First-principles data

According to r2SCAN meta-GGA, CoRe2W (space group Cmcm) (remark: the magnetic order is undecided) has a maximum on-site magnetic moment of 1.11 μ_B, a J_s of 0.20 T, an absolute spin polarisation at the Fermi level of 24 % and an energy by which FM order is favored over the best competing order of 3 meV per magnetic atom.
According to r2SCAN meta-GGA, NaCdZn2GaSe4S (space group P212121) has a bulk modulus K of 45 GPa.
At the HSE06 hybrid DFT level, Al2Ga2Zn11HgS16Cl4 (space group P-4) shows a calculated energy gap of 2.9 eV.
At the r2SCAN meta-GGA level, the SnCa3Te4(021) surface (space group Cmmm) shows an ionization potential of 4.8 eV.
At the r²SCAN+rVV10 level, Nb5Tl2Te2 (space group P4/mmm) shows a magnetic moment of 0.0 μ_B/atom.
According to r2SCAN meta-GGA, NiScB3 (space group Cmcm) has an atomic volume of 9 Å3/atom.
At the r²SCAN+rVV10 level, Ti5Li2B12 (space group R-3m) shows a magnetic moment of 0.0 μ_B/atom.
According to r2SCAN meta-GGA, the Zn4VZr(10-10) surface (space group P63mc) has a WF of 4.0 eV.
According to r²SCAN+D4, scandium(II) iodide (space group P-3m1) (remark: the magnetic order is undecided) has a maximum on-site magnetic moment of 0.67 μ_B, a J_s of 0.11 T, an absolute spin polarisation at the Fermi level of 85 % and an energy by which FM order is favored over the best competing order of 1 meV per magnetic atom.
According to r2SCAN meta-GGA, the SnLa6Te7(-212) surface (space group P-1) (remark: on (−212), next to La and Sn) has a H2 dissociated-state energy with the fragments next to each other (r2SCAN meta-GGA) of 0.37 eV.
At the r2SCAN meta-GGA level, the (121) surface of La3AlO6 (space group Pnma) shows an ionization potential of 5.1 eV.
According to r2SCAN meta-GGA, W6KN9 (space group P-62m) has a crystal density of 9.97 g/cm3, a decomposition energy (negative if stable) of 122 meV/atom, an E_coh of 6.18 eV per atom and a total density of states (TDOS) at E_F of 0.29 per eV per atom.